Simulation summary

- KCoF$_{4}$ in C2/c: r²SCAN+U ΔE$_{f}$ -2.5 eV atom⁻¹
- NiPSe$_{3}$ in R$\bar{3}$: r²SCAN+rVV10 ΔE$_{f}$ -0.3 eV atom⁻¹
- KCuTe in P6$_{3}$/mmc: r²SCAN ΔE$_{f}$ -0.7 eV atom⁻¹
- ScNbNiC$_{3}$ in P4/nmm: r²SCAN ΔE$_{f}$ -0.5 eV atom⁻¹
- KCoCl3 in P4/mmm: r²SCAN+rVV10 ΔE$_{f}$ -1.5 eV atom⁻¹
- Hf$_{9}$Os$_{8}$Pd$_{2}$ in I4/mmm: PBE ΔE$_{f}$ -0.7 eV atom⁻¹
- Mn$_{3}$SnB in Pm$\bar{3}$m: r²SCAN ΔE$_{f}$ -0.1 eV atom⁻¹
- CsPdBr$_{3}$ in Pm$\bar{3}$m: HSE06 ΔE$_{f}$ -1.0 eV atom⁻¹